formula, case, functional, remark, principal value of A(⁹⁵Mo) smallest in magnitude [MHz], ⁹⁵Mo hyperfine A-tensor eigenvalue with the middle absolute value [MHz], ⁹⁵Mo HFC tensor principal component (largest in magnitude) [MHz], core-polarisation component of the molybdenum-95 isotropic hyperfine interaction [MHz]
zinc oxide, "Mo_{Zn} center, charge +3, spin 1/2, about Cs symmetry, nucleus: Mo with 5 O at 1.79 to 2.16 Å, part of the defect and with the most spin", HSE06, "transition-metal guests' couplings missed their lab check; the orbital term is left out, and may be large", 55.4, 57.5, 161, 18.6